Calculated properties

intermetallic SrCaPb (space group Pnma)
functional: PBEsol
calculated band gap: 0.23 eV